Simulation summary

- monoclinic CsTlIn2Cl4 (P2/m): DFT (r2SCAN) (remark: doubtful) CBM effective mass 0.46 m₀